- CoCu$_7$ [P4/mmm], Zn replacing Co (Zn$_{Co}$), substituted fraction x = 1/4: DFT (PBEsol) density of states within about 0.4 eV of the Fermi energy 0.584 states/eV per atom, spin polarization near the Fermi level -42.32 %, net spin magnetization integrated over the cell 2.933 μB, maximum local spin moment 1.116 μB
- Ti2Te3 [R-3], neutral Te-on-Ti antisite (7-fold site), 30-atom cell: MS0 density of states within about 0.4 eV of the Fermi energy 0.702 states/eV per atom
- HfPd4In3 [I4/mmm], neutral In-on-Pd antisite, 32-atom cell: OFR2 density of states within about 0.4 eV of the Fermi energy 0.350 states/eV per atom
- Y8Ni [P-62m]: N12 density of states within about 0.4 eV of the Fermi energy 1.318 states/eV per atom
- YPd$_4$Ga$_8$ [I4/mmm]: optB88-vdW density of states within about 0.4 eV of the Fermi energy 0.333 states/eV per atom
- MoSi2-type Ti$_2$Pd, La replacing Ti (La$_{Ti}$), doped with 10% lanthanum: optB88-vdW density of states within about 0.4 eV of the Fermi energy 0.953 states/eV per atom
- L12 AgCu$_3$ [Pm$\bar{3}$m], neutral vacancy on the Ag sublattice (V$_{Ag}$), 32-atom simulation cell: r2SCAN+rVV10 density of states within about 0.4 eV of the Fermi energy 0.301 states/eV per atom
- LaCoAs$_2$ [I4/mmm]: r2SCAN meta-GGA density of states within about 0.4 eV of the Fermi energy 0.556 states/eV per atom, spin polarization near the Fermi level 6.50 %, maximum local spin moment 0.881 μB
- La$_3$Pt$_7$Ag$_2$ [C2/m], neutral vacancy on the Pt sublattice (V$_{Pt}$) (7-fold site), 36-atom simulation cell: DFT (PBEsol) density of states within about 0.4 eV of the Fermi energy 0.552 states/eV per atom
- α-Cu3V2O8 [P-1]: DFT (PBEsol) density of states within about 0.4 eV of the Fermi energy 0.319 states/eV per atom, spin polarization near the Fermi level -37.27 %, maximum local spin moment 0.505 μB
- Heusler Co2MnGa [Fm-3m]: r2SCAN meta-GGA density of states within about 0.4 eV of the Fermi energy 0.783 states/eV per atom, spin polarization near the Fermi level 10.44 %, maximum local spin moment 2.907 μB; vs lab value: ordered moment = 3 μB (L21, for Mn)
- Cu2AlTeSe2 [Cm]: r2SCAN+rVV10 density of states within about 0.4 eV of the Fermi energy 0.540 states/eV per atom
- Hf$_2$Pt$_9$Pd [P4/mmm], neutral Pd-on-Hf antisite defect (Pd$_{Hf}$), 24-atom simulation cell: DFT (PBEsol) (remark: doubtful) density of states within about 0.4 eV of the Fermi energy 1.004 states/eV per atom
- Hf$_4$PdCu [P4/mmm], neutral Pd-on-Cu antisite defect (Pd$_{Cu}$), 54-atom simulation cell: DFT-LDA density of states within about 0.4 eV of the Fermi energy 0.655 states/eV per atom
- Ti$_2$MoCr$_3$ [P4/mmm]: PBEsol+SOC density of states within about 0.4 eV of the Fermi energy 1.338 states/eV per atom
- Mn$_5$Co$_3$ [Cmmm], neutral vacancy on the Co sublattice (V$_{Co}$) (next to 2 Co and 10 Mn), 32-atom simulation cell: DFT (PBEsol) (remark: doubtful) density of states within about 0.4 eV of the Fermi energy 1.312 states/eV per atom, spin polarization near the Fermi level 19.99 %, net spin magnetization integrated over the cell 8.744 μB, maximum local spin moment 1.647 μB
- Fe$_5$Rh [P$\bar{3}$m1], neutral vacancy on the Rh sublattice (V$_{Rh}$), 36-atom simulation cell: MS0 density of states within about 0.4 eV of the Fermi energy 0.732 states/eV per atom, spin polarization near the Fermi level -5.50 %, maximum local spin moment 2.844 μB
- orthorhombic MnCoGe: DFT (PBEsol) (remark: doubtful: the average over energy may be far from the value at the Fermi level itself, and can even change the other way) density of states within about 0.4 eV of the Fermi energy 0.640 states/eV per atom
- Ca$_2$Sc$_2$Sb$_2$P [I4/mmm], neutral P-on-Sb antisite defect (P$_{Sb}$), 35-atom simulation cell: DFT-LDA density of states within about 0.4 eV of the Fermi energy 0.630 states/eV per atom
- SrAg$_3$Ga$_2$ [C2/m]: DFT (PBEsol) density of states within about 0.4 eV of the Fermi energy 0.442 states/eV per atom
- TiTaFeCo [F$\bar{4}$3m], neutral Ta-on-Co antisite defect (Ta$_{Co}$), 32-atom simulation cell: OFR2 density of states within about 0.4 eV of the Fermi energy 0.697 states/eV per atom, spin polarization near the Fermi level 50.40 %, maximum local spin moment 1.218 μB
- D03 Fe3Ga [Fm-3m], Ge substituting for Ga, 1 in 8: WC density of states within about 0.4 eV of the Fermi energy 1.002 states/eV per atom, spin polarization near the Fermi level -34.14 %, net spin magnetization integrated over the cell 49.25 μB, maximum local spin moment 2.451 μB
- Ru4FeAl3 [P4/mmm]: optB88-vdW density of states within about 0.4 eV of the Fermi energy 0.619 states/eV per atom, maximum local spin moment 2.277 μB
- V$_3$SiC [Cmcm], P replacing C (P$_{C}$), substituted fraction x = 1/6: DFT (PBEsol) density of states within about 0.4 eV of the Fermi energy 0.667 states/eV per atom
- W$_2$TiMoTe$_8$ [Pmm2], Bi replacing Ti (Bi$_{Ti}$), substituted fraction x = 1/4: rVV10 density of states within about 0.4 eV of the Fermi energy 0.419 states/eV per atom
- NbS [P3m1], Y substituting for Nb, 1 in 18: r2SCAN meta-GGA density of states within about 0.4 eV of the Fermi energy 0.577 states/eV per atom
- NbWS$_3$Te [Pmm2]: HSEsol+SOC density of states within about 0.4 eV of the Fermi energy 0.273 states/eV per atom
- La$_2$Pd$_4$Ge$_3$Si [P$\bar{4}$m2], neutral vacancy on the Pd sublattice (V$_{Pd}$) (site 1 of 3), 30-atom simulation cell: r2SCAN+SOC density of states within about 0.4 eV of the Fermi energy 0.519 states/eV per atom
- Ta3MoZn8 [P3m1], Ga substituting for Zn (site 1 of 4), 1 in 24: r2SCAN meta-GGA density of states within about 0.4 eV of the Fermi energy 0.332 states/eV per atom
- Sr2AgZn [P4/mmm], neutral Ag vacancy, 32-atom cell: HSE06 hybrid DFT density of states within about 0.4 eV of the Fermi energy 0.654 states/eV per atom
- Hf$_4$Zr$_2$GaSb$_2$ [Amm2]: optB86b-vdW density of states within about 0.4 eV of the Fermi energy 0.419 states/eV per atom
- Hf$_2$Mo$_2$C$_3$ [P$\bar{1}$], neutral vacancy on the C sublattice (V$_{C}$) (next to 3 Hf and 3 Mo), 35-atom simulation cell: rev-vdW-DF2 density of states within about 0.4 eV of the Fermi energy 0.422 states/eV per atom